Formula & Case & Method & Remark & Initial-state O 1s binding-energy shift (relative to its element's mean in the defect-free film) [eV] & Initial-state O 1s binding-energy shift (relative to the same atom without the defect) [eV] \\
\hline
amorphous InGaZnO4 (cooled at 270 K/ps) & O atom (bonded to 1 Ga and 3 Zn; 3.18 Å from the defect) at an O vacancy (charge +2; the missing O was bonded to 1 In, 1 Ga and 2 Zn; nearest metals In at 2.4 Å, Zn at 2.4 Å, Ga at 2.6 Å, Zn at 3.0 Å and Zn at 3.2 Å) & r2SCAN & not checked against measurements; a learned potential made the glass; without the cell's charged background, about 0.2 eV higher per unit of positive charge; with the core hole its sign may differ & -0.34 & -0.06 \\